compound, case, functional, length of the Si–B bond to the leaving group [Å], imaginary frequency (absolute value) [cm^-1], Si···O distance for the bond being formed [Å], ∠(incoming group···central atom–leaving group) [°]
the second transition state in the aqueous cleavage of the Si-B bond of SiH2(OH)-BH3⁻ (a cluster model of boron-doped silicon) by water (helped by NH3), "3 further explicit waters, etchant at 1 mol/L, direct path with no adduct; at this point: Si-O forms, Si-B breaks and 2 H transfers", B3LYP-D4/C-PCM, 2.587, 97, 2.561, 152